Calculated properties

formula & symmetry & functional & calculated electronic band gap [eV] \\
\hline
K2Cu3S2F & R-3m & HSE06 hybrid DFT & 2.41 \\
monoclinic TaOBr3 & P21/m & HSE06 hybrid DFT & 3.54 \\
monoclinic Mg4CrS5 (magnesium chromium sulfide) & Cc & HSE06 hybrid DFT & 1.90 \\
Ba2MoO5 & P4mm & DD-RSH-CAM with spin-orbit coupling & 5.57 \\
monoclinic LaMgSiN3 & Cc & HSE06 hybrid DFT & 2.87 \\
LiLuMg18Se16S4 & P3m1 & r²SCAN+rVV10 & 0.50 \\
tetragonal intermetallic NaMgBi & P4/nmm & HSE06 hybrid DFT & 0.72 \\
tetragonal HgAs4 (mercury arsenide) & P41212 & HSE06 hybrid DFT & 0.36 \\